First-principles data

Task: estimate the DFT (PBE) result for a neutral P vacancy (site 1 of 2) in Ga3In3P2Sb4 (No. 3) (24-atom cell, from the pure elements) (remark: doubtful).
Answer: formation energy 1.50 eV

Task: estimate the PET-MAD-S 1.6 (machine-learned potential) result for a neutral Nb vacancy in ZrNbF6 (Fm-3m) (32-atom cell, from the pure elements).
Answer: formation energy -1.67 eV

Q: What does rev-vdW-DF2 give for the neutral H interstitial in GaBNSb (No. 160) (28-atom cell, from the pure elements)?
A: The formation energy is 0.62 eV.

Task: estimate the PBE+D3 result for a neutral Mg vacancy in cubic rubidium magnesium fluoride (40-atom cell, from the pure elements) (remark: doubtful: it includes the strain energy of another functional's geometry).
Answer: formation energy 12.66 eV

Q: What does DFT-LDA give for a neutral Te interstitial in ZrTe2 (P-3m1) (27-atom cell, Te-rich)?
A: The formation energy is 3.21 eV.

Q: What does optB88-vdW give for a neutral Mo-on-W antisite defect in ordered W0.5Mo0.5Se2 (No. 187) (under +0.75% of biaxial strain in the (0001) plane, 24-atom cell, from the pure elements) (remark: doubtful: it includes the strain energy of another functional's geometry)?
A: The formation energy is -0.38 eV.

Task: estimate the r2SCAN meta-GGA result for a neutral O vacancy (site 1 of 6) in alpha-Bi2SeO5 (No. 39) (32-atom cell, from the pure elements) (remark: doubtful: it includes the strain energy of another functional's geometry).
Answer: formation energy 2.51 eV

Task: estimate the LAK result for a neutral Zr vacancy in C15 V2Zr (No. 227) (24-atom cell, Zr-rich) (remark: doubtful: it includes the strain energy of another functional's geometry).
Answer: formation energy 2.97 eV

Q: What does PBE+D3(BJ) give for a neutral P vacancy in HgLiP (No. 160) (under +3% of biaxial strain in the (111) plane, 24-atom cell, from the pure elements) (remark: doubtful)?
A: The formation energy is 1.70 eV.

Q: What does r2SCAN meta-GGA give for the neutral O interstitial in NbHfCN (No. 160) (28-atom cell, from the pure elements) (remark: doubtful)?
A: The formation energy is 0.04 eV.

Task: estimate the DFT (PBEsol) result for a neutral Ti-on-Ta antisite defect in TaTiC2 (No. 166) (28-atom cell, from the pure elements).
Answer: formation energy -0.50 eV

Task: estimate the r2SCAN meta-GGA result for the neutral H interstitial in chromium monosilicide (No. 198) (32-atom cell, Si-rich) (remark: doubtful: it includes the strain energy of another functional's geometry).
Answer: formation energy -0.92 eV